Simulation summary

We ran RPBE//r2SCAN+rVV10 on the etch reaction ZrF4(s) + 4 C2H6(g) → Zr(C2H5)4(g) + 4 HF(g) of bulk ZrF4 (C2/c) (remark: only r2SCAN+rVV10 has a lab check's verdict) and found that its ΔE_overall per atom removed is 10.73 eV.

We ran rev-vdW-DF2 on CHCHCHCC* → CCHCHCC* + H* on Mo(111) (remark: not checked against measurements) and found that its Δ_rE for separately adsorbed species is -0.03 eV.

When the Oᵢ defect in trimolybdenum silicide (Pm3̄n) (most favorable position, O surrounded by 1 Si and 3 Mo atoms) is calculated with r2SCAN meta-GGA, the nearest O–Si separation is 1.67 Å, the nearest O–Mo separation is 2.01 Å and the d(O–nearest ideal Si site) is 1.30 Å.

When AlN with 16.7% cation-site Y doping in the layered-hexagonal (h-BN-type) phase, layers held planar (film constrained in plane to the (0001) net of the wurtzite phase, equibiaxial strain -2%, alloy modeled by one Al₄₀Y₈N₄₈ SQS) is calculated with r2SCAN+rVV10, the mean Bader net atomic charge on aluminum is 2.50 e, the mean Bader net atomic charge on yttrium is 1.96 e and the mean Bader net atomic charge on nitrogen is -2.41 e.

When gaseous YBr3 (name: yttrium tribromide) is calculated with ωB97M-V//ωB97X-D3(BJ), the Br 4p component of the MO emptied upon vertical ionization is 100 % and the root-mean-square (RMS) radius of the orbital from which the electron is removed in vertical ionization is 2.8 Å.

When an O atom (bonded to 2 In and 1 Ga; to 2 In, 1 Ga and 1 Zn without the defect; 3.19 Å from the defect) at an O vacancy holding one H (charge +1; as H on metal; the missing O was bonded to 1 In, 1 Ga and 1 Zn; nearest metals Zn at 1.7 Å, In at 2.1 Å, Ga at 2.5 Å, Ga at 3.0 Å and Zn at 3.6 Å) in a-In–Ga–Zn–O with cation ratio In:Ga:Zn = 2:1:1 is calculated with HSE06 on r2SCAN geometries (remark: such values missed their lab check; a learned potential made the glass; includes a lasting rearrangement of the glass), the C_Q(¹⁷O) is 6.07 MHz.

We ran r2SCAN+rVV10 on the reaction MoO2Cl* + H2 → MoHOCl(OH)* on amorphous HfO₂ with 6.7 OH/nm², functionalized by O-H* + MoO₂Cl₂ → O-MoO₂Cl* + HCl (1.19 nm² surface unit cell) (remark: not checked against measurements; one patch of a glass that a learned potential made) and found that its ΔE_rxn (separated reactants → adsorbed products) is 0.25 eV.

We ran LAK on r2SCAN geometries on an O atom (of a hydroxyl; neighbours Ga at 1.91 Å (which has 5 O), Ga at 1.95 Å (5 O); H at 0.978 Å; 0.98 Å from the defect) at interstitial H (charge +1; as a hydroxyl; nearest metals Ga at 2.4 Å, In at 2.5 Å, Ga at 2.5 Å, In at 2.6 Å and In at 3.3 Å) in non-crystalline In-Ga oxide of metal composition In:Ga = 3:1 (remark: such values missed their lab check; a learned potential made the glass; the sign means little, as η is near 1) and found that its C_Q(¹⁷O) is 6.49 MHz and its electric field gradient asymmetry parameter is 0.91.

We ran PBE0-D3(BJ) on r2SCAN+rVV10 geometries on the reaction La-O + HF → La-F + H-O of one molecule with one La-O bond in glassy La₂O₃ (one 2.39 Å bond screened for low saddle-point and product energies, nearest neighbours 6 O for the attacked La and 3 La for the leaving O, whose remaining bonds lie 105° and 106° from this one) (remark: a learned potential made the glass) and found that its calculated HOMO–LUMO gap at Γ of the initial molecule-free cell is 5.65 eV.

When gaseous HfF4(PMe3) (name: tetrafluoro(trimethylphosphine)hafnium) is calculated with ωB97X-D3(BJ), the Hf partial atomic charge (Hirshfeld) is 0.83 e, the Hirshfeld net atomic charge on each fluorine is -0.29 e and the Hirshfeld charge on the trimethylphosphine ligand is 0.34 e.

When wurtzite-structure Al₀.₆₇Sc₀.₃₃N with 8.33% of its cation sites occupied by Y ((0001) epitaxial film, +3% biaxial strain, alloy modeled by one Al₂₈Sc₁₆Y₄N₄₈ SQS) is calculated with r2SCAN+rVV10, the mean Z* of Al normal to the c axis is 2.68 e, the mean Born effective charge of aluminum parallel to the c axis is 2.86 e, the mean Z* of Sc normal to the c axis is 2.98 e, the mean Born effective charge of scandium parallel to the c axis is 3.40 e, the mean Z* of Y normal to the c axis is 3.17 e and the mean Born effective charge of yttrium parallel to the c axis is 3.50 e.

When the reaction I2* → 2 I* on Si-terminated TaSi₂(101̄2) is calculated with rev-vdW-DF2 (remark: not checked against measurements; the surface itself rearranges), the Δ_rE for separately adsorbed species is -2.58 eV.